Calculated properties

formula  space group  theory  result  experiment
LaYO4  No. 8  r²SCAN  density ρ 5.71 g/cm³; energy above the convex hull of competing phases 28 meV per atom; E_coh 6.39 eV/atom  -
LiAgGa2Te4  I-4  r²SCAN  density ρ 5.22 g/cm³; energy above the convex hull of competing phases -1 meV per atom  -
CaYCu3  Cmcm  r²SCAN  density ρ 5.18 g/cm³; energy above the convex hull of competing phases 29 meV per atom; E_coh 3.74 eV/atom; Fermi-level density of states 0.64 per eV per atom  -
AgGa2AsSe2  I-4m2  r2SCAN+rVV10  density ρ 5.56 g/cm³; energy above the convex hull of competing phases 24 meV per atom; E_coh 3.40 eV/atom  -
ordered CuIn0.5Ga0.5O2  No. 164  r²SCAN  density ρ 6.34 g/cm³; energy above the convex hull of competing phases 64 meV per atom; E_coh 4.39 eV/atom  -
ZrTi2PdO  Cmcm  r²SCAN  density ρ 6.98 g/cm³; energy above the convex hull of competing phases 49 meV per atom; E_coh 5.81 eV/atom; Fermi-level density of states 0.57 per eV per atom  -
In2S5  C2/m  r2SCAN+rVV10  density ρ 3.92 g/cm³; energy above the convex hull of competing phases 224 meV per atom; E_coh 3.28 eV/atom  -
Nb4GaC2  P63/mmc  r²SCAN  density ρ 7.73 g/cm³; energy above the convex hull of competing phases 13 meV per atom; E_coh 6.87 eV/atom; Fermi-level density of states 0.30 per eV per atom  -
Cr3Zn3O8  No. 12  HSEsol  density ρ 5.64 g/cm³; energy above the convex hull of competing phases 47 meV per atom  -
AlCuTeS  No. 24  r²SCAN  density ρ 4.60 g/cm³; energy above the convex hull of competing phases 71 meV per atom; E_coh 3.80 eV/atom  -
IrNiSr3O6  No. 167  r²SCAN  density ρ 6.84 g/cm³; energy above the convex hull of competing phases 7 meV per atom; E_coh 5.25 eV/atom  -
AlHg2AgTe4  No. 82  r²SCAN  density ρ 6.58 g/cm³; energy above the convex hull of competing phases 6 meV per atom; E_coh 2.37 eV/atom  -
AlTiIr2  No. 139  r²SCAN  density ρ 13.39 g/cm³; energy above the convex hull of competing phases -58 meV per atom; E_coh 6.71 eV/atom; Fermi-level density of states 0.22 per eV per atom  -
Al4FeSm  No. 11  r²SCAN  density ρ 4.88 g/cm³; energy above the convex hull of competing phases 93 meV per atom; Fermi-level density of states 0.34 per eV per atom  -
Sn3Mn2O8  No. 186  r2SCAN+U  density ρ 5.92 g/cm³; energy above the convex hull of competing phases 52 meV per atom  -
W  No. 223  r²SCAN  density ρ 18.92 g/cm³; energy above the convex hull of competing phases 111 meV per atom; E_coh 7.86 eV/atom; Fermi-level density of states 0.30 per eV per atom  density = 19.1 g/cm³ (β (A15, Cr3Si type), pycnometric); W (Im-3m): cohesive energy = 849.4 kJ/mol (atomisation enthalpy)
MnN  R3m  HSE06  density ρ 4.91 g/cm³; energy above the convex hull of competing phases 264 meV per atom  -
ordered SnTe0.5S0.5  No. 6  r2SCAN+rVV10  density ρ 5.72 g/cm³; energy above the convex hull of competing phases 60 meV per atom; E_coh 3.47 eV/atom  -
Y5AsS4  No. 71  r²SCAN  density ρ 4.93 g/cm³; energy above the convex hull of competing phases 3 meV per atom; E_coh 5.72 eV/atom; Fermi-level density of states 0.41 per eV per atom  -
Pb2In7  No. 162  r²SCAN  density ρ 8.16 g/cm³; energy above the convex hull of competing phases 10 meV per atom; E_coh 2.48 eV/atom; Fermi-level density of states 0.46 per eV per atom  -
In2BeO4  No. 62  r²SCAN  density ρ 6.09 g/cm³; energy above the convex hull of competing phases 53 meV per atom; E_coh 4.97 eV/atom  -
HfPt3  Pmmn  r²SCAN  density ρ 19.57 g/cm³; energy above the convex hull of competing phases 86 meV per atom; E_coh 6.92 eV/atom; Fermi-level density of states 0.30 per eV per atom  -
MgHg3S4  P-43m  r²SCAN  density ρ 6.23 g/cm³; energy above the convex hull of competing phases 39 meV per atom; E_coh 2.43 eV/atom  -
Co2Fe2Ge  No. 166  r²SCAN  density ρ 8.73 g/cm³; energy above the convex hull of competing phases 11 meV per atom; E_coh 4.70 eV/atom; Fermi-level density of states 0.28 per eV per atom  -